Simulation summary

Crystal & Symmetry & System & Functional & Result & expt. \\
\hline
CaIn & Pm-3m & on the lattice of CaLi & HSE & elastic constant C44 24.24 GPa; longitudinal speed of sound in a polycrystal 3.282 km/s; transverse speed of sound in a polycrystal 2.078 km/s; elastic Debye temperature 213.4 K & - \\
LiNbIrTl & F4̄3m, no. 216 & - & GGA-PBEsol & elastic constant C44 84.20 GPa; Poisson's ratio (Hill average) 0.341; longitudinal speed of sound in a polycrystal 4.361 km/s; transverse speed of sound in a polycrystal 2.143 km/s; elastic Debye temperature 284.7 K & - \\
Ag4CuAuBi2Te8 & I-4m2 & - & PET-OMat-S (machine-learned potential) & elastic constant C44 14.36 GPa; Poisson's ratio (Hill average) 0.389 & - \\
Hf₃Ti₃Ge₂Si & P6̄2m, no. 189 & - & PET-OMat-S (machine-learned potential) & elastic constant C44 95.75 GPa; Poisson's ratio (Hill average) 0.265; longitudinal speed of sound in a polycrystal 5.161 km/s; transverse speed of sound in a polycrystal 2.920 km/s; elastic Debye temperature 371.2 K & - \\
Mg3Ag4Al & I4/mmm & - & PET-MAD-S 1.6 (machine-learned potential) & elastic constant C44 59.76 GPa; Poisson's ratio (Hill average) 0.305; longitudinal speed of sound in a polycrystal 4.335 km/s; transverse speed of sound in a polycrystal 2.295 km/s; elastic Debye temperature 294.7 K & - \\
Mg₂ZrTiPt₄Bi₄ & I4̄, no. 82 & - & SevenNet-l3i5 (machine-learned potential) & elastic constant C44 21.36 GPa; Poisson's ratio (Hill average) 0.398; longitudinal speed of sound in a polycrystal 3.361 km/s; transverse speed of sound in a polycrystal 1.381 km/s; elastic Debye temperature 163.8 K & - \\
GaAlAsSb & P3m1, no. 156 & - & r²SCAN & elastic constant C44 29.83 GPa; Poisson's ratio (Hill average) 0.254; Vickers hardness (empirical estimate) 5.391 GPa; longitudinal speed of sound in a polycrystal 4.819 km/s; transverse speed of sound in a polycrystal 2.768 km/s; elastic Debye temperature 308.4 K & - \\
U₂W & I4/mmm, no. 139 & - & GGA-PBEsol & elastic constant C44 38.67 GPa & - \\
NbCu₇ & Fm3̄m, no. 225 & - & GGA-PBEsol & elastic constant C44 87.95 GPa; largest spin moment on one atom 0.827 μB; Poisson's ratio (Hill average) 0.338; longitudinal speed of sound in a polycrystal 5.144 km/s; transverse speed of sound in a polycrystal 2.548 km/s; elastic Debye temperature 367.6 K & - \\
Sc₂YSe & R3m, no. 160 & - & PET-MAD-S 1.6 (machine-learned potential) & elastic constant C44 40.92 GPa; Poisson's ratio (Hill average) 0.232; longitudinal speed of sound in a polycrystal 5.095 km/s; transverse speed of sound in a polycrystal 3.010 km/s; elastic Debye temperature 337.5 K & - \\
4H-carborundum & - & - & PET-OMat-S (machine-learned potential) & elastic constant C44 156.1 GPa; Poisson's ratio (Hill average) 0.162; Vickers hardness (empirical estimate) 27.94 GPa; longitudinal speed of sound in a polycrystal 12.02 km/s; transverse speed of sound in a polycrystal 7.636 km/s; elastic Debye temperature 1142 K & C44 = 169 GPa (hexagonal (4H, 6H), single crystal, one value given for both 4H and 6H), Poisson's ratio = 0.14 (4H, single crystal, 298 K), Knoop hardness = 24.47 GPa (4-layer polytype, ceramic, 300 g load, mixed 4H/6H, powder with 0.22 wt% O), longitudinal speed of sound = 13.5 km/s (4H), Debye temperature = 1300 K (4H, 300 K); SiC (phase not stated): transverse speed of sound = 7.52 km/s (ceramic, 293 K, sintered) \\
Hf₂CoIr₂NiAl₂ & P4̄m2, no. 115 & - & PET-OMat-S (machine-learned potential) & elastic constant C44 76.99 GPa; Poisson's ratio (Hill average) 0.374; longitudinal speed of sound in a polycrystal 4.495 km/s; transverse speed of sound in a polycrystal 2.015 km/s; elastic Debye temperature 274.1 K & - \\
Ti₂RuNiSb₂ & I4̄2d, no. 122 & - & MACE-MPA-0 (machine-learned potential) & elastic constant C44 50.98 GPa; Poisson's ratio (Hill average) 0.323; longitudinal speed of sound in a polycrystal 5.582 km/s; transverse speed of sound in a polycrystal 2.853 km/s; elastic Debye temperature 360.5 K & - \\
TaNbNiAl & F4̄3m, no. 216 & - & GGA-PBEsol & elastic constant C44 26.34 GPa; Poisson's ratio (Hill average) 0.433; longitudinal speed of sound in a polycrystal 4.507 km/s; transverse speed of sound in a polycrystal 1.549 km/s; elastic Debye temperature 211.8 K & - \\
CuIn2AsSe2 & I-4m2 & - & GGA-PBEsol & elastic constant C44 31.53 GPa; Poisson's ratio (Hill average) 0.328; longitudinal speed of sound in a polycrystal 3.993 km/s; transverse speed of sound in a polycrystal 2.020 km/s; elastic Debye temperature 229.3 K & - \\
ZrPdCuIn & F-43m & - & r²SCAN & elastic constant C44 71.86 GPa; Poisson's ratio (Hill average) 0.360; longitudinal speed of sound in a polycrystal 4.676 km/s; transverse speed of sound in a polycrystal 2.186 km/s; elastic Debye temperature 284.1 K & - \\
Nb₂MnPd₉ & P4/mmm, no. 123 & - & PET-OMat-S (machine-learned potential) & elastic constant C44 94.16 GPa; Poisson's ratio (Hill average) 0.304; longitudinal speed of sound in a polycrystal 5.046 km/s; transverse speed of sound in a polycrystal 2.677 km/s; elastic Debye temperature 356.9 K & - \\
Al₃MoC₄ & R3̄m, no. 166 & lattice parameters set to Ti₃MoC₄ values & PET-MAD-S 1.6 (machine-learned potential) & elastic constant C44 44.86 GPa; Poisson's ratio (Hill average) 0.379; longitudinal speed of sound in a polycrystal 7.023 km/s; transverse speed of sound in a polycrystal 3.096 km/s; elastic Debye temperature 479.3 K & - \\
InGa₄Al₂As₇ & R3m, no. 160 & - & SevenNet-0 (machine-learned potential) & elastic constant C44 20.99 GPa; Poisson's ratio (Hill average) 0.308; Vickers hardness (empirical estimate) 3.797 GPa; longitudinal speed of sound in a polycrystal 4.388 km/s; transverse speed of sound in a polycrystal 2.311 km/s; elastic Debye temperature 264.9 K & - \\
Sr₃PbO₄ & Pm3̄m, no. 221 & - & GGA-PBEsol & elastic constant C44 47.51 GPa; Poisson's ratio (Hill average) 0.263; longitudinal speed of sound in a polycrystal 5.088 km/s; transverse speed of sound in a polycrystal 2.887 km/s; elastic Debye temperature 371.8 K & - \\
Rh₂CoAl₃ & P4/mmm, no. 123 & - & MACE-MPA-0 (machine-learned potential) & elastic constant C44 120.1 GPa; Poisson's ratio (Hill average) 0.272; longitudinal speed of sound in a polycrystal 6.829 km/s; transverse speed of sound in a polycrystal 3.820 km/s; elastic Debye temperature 539.7 K & - \\
ZrInAl₂ & P4/mmm, no. 123 & - & MACE-MPA-0 (machine-learned potential) & elastic constant C44 59.48 GPa; Poisson's ratio (Hill average) 0.284; longitudinal speed of sound in a polycrystal 5.193 km/s; transverse speed of sound in a polycrystal 2.850 km/s; elastic Debye temperature 355.4 K & - \\
HgCdSeTe & P4̄m2, no. 115 & - & PET-OMat-S (machine-learned potential) & elastic constant C44 20.18 GPa; Poisson's ratio (Hill average) 0.333; longitudinal speed of sound in a polycrystal 2.967 km/s; transverse speed of sound in a polycrystal 1.486 km/s; elastic Debye temperature 154.0 K & - \\
Na₂Zn₂GeSn & P6̄m2, no. 187 & - & PET-OMat-S (machine-learned potential) & elastic constant C44 16.22 GPa; Poisson's ratio (Hill average) 0.264; longitudinal speed of sound in a polycrystal 3.609 km/s; transverse speed of sound in a polycrystal 2.044 km/s; elastic Debye temperature 244.7 K & - \\